1. MgTi3O6 (space group R-3): r2SCAN meta-GGA volume 11 Å³/atom
2. GaAl2BAs4 (space group Pmm2), Ge substituting for Ga, 1 in 4: OFR2 (remark: doubtful: it includes the strain energy of another functional's geometry) substitution energy 1.4 eV
3. ZrPd2Si2 (space group Cmc21), (010) surface, 5.6 Å film: GAM (remark: doubtful: it includes the strain energy of another functional's geometry) surface energy 1.7 J/m2
4. Zr2TaRh (space group P4/mmm, no. 123), neutral Zr-on-Ta antisite, 32 atoms per supercell, pure elements as reference: HSE06 hybrid DFT (remark: doubtful: it includes the strain energy of another functional's geometry) defect formation energy 0.1 eV
5. Pb4SnS2Se3(010) (space group Cm, no. 8), 8.5 Å thick layer: r2SCAN meta-GGA ionization energy 4.5 eV
6. scheelite TmVO4(001), 5.5 Å thick layer: BLYP+U largest spin moment on one atom 1.971 μB
7. rock-salt InAs (space group Fm-3m), Ge substituting for As, 1 in 16: r2SCAN meta-GGA lattice constant a 5.690 Å, mean distance from the doped site to its 6 nearest neighbours 2.891 Å, change in volume per atom 0.312 %
8. chalcopyrite CuAlSe2 (space group I-42d), Te substituting for Al, 10% Te: PBEsol+D3(BJ) net spin moment of the cell 1 μB, largest spin moment on one atom 0.325 μB
9. NbCu2(11-20) (space group P6/mmm, no. 191), 10.6 Å thick layer: HSE12s+SOC theoretical band gap 0.0 eV
10. ScPb2BiO6 (space group P2_1/c, no. 14): HSE12s theoretical widest gap near the Fermi level 2.660 eV, theoretical gap between filled and empty levels 2.660 eV
11. Y3Cu2Zn4, (001) surface slab, thickness t ≈ 8 Å (ordered-cell indices), Lu substitution at the outermost Y sites: r2SCAN meta-GGA work function 3.8 eV
12. NiZrGeAs(100) (space group P4/nmm, no. 129), 7.4 Å thick layer: MACE-MPA-0 (machine-learned potential) surface energy 1.4 J/m2